Formula & Symmetry & System & Functional & Ionization potential [eV] \\
\hline
NiAlBO4 & Pnma & (010) surface & r2SCAN+U & 5.35 \\
yttrium orthoscandate(111) slab & Ibca, #73 & - & r2SCAN meta-GGA & 5.85 \\
Ge$_{8}$Se$_{7}$S(001) slab & P-1, #2 & - & r2SCAN+rVV10 & 5.04 \\
LiGaGe$_{2}$N$_{4}$(010) slab & Pmn2$_{1}$, #31 & - & r2SCAN meta-GGA & 5.39 \\
InGaAsP(102) slab & I2$_{1}$2$_{1}$2$_{1}$, #24 & - & r2SCAN meta-GGA & 5.29 \\
2H-BaNiO3 & P63/mmc & (10-10) surface, no spin & r2SCAN+U & 4.19 \\
Be$_{2}$NiO$_{3}$(116) slab & P4$_{2}$/mmc, #131 & no spin & r2SCAN meta-GGA & 4.66 \\
C2HN3 & P63/mcm & (0001) surface & r2SCAN+rVV10 & 6.39 \\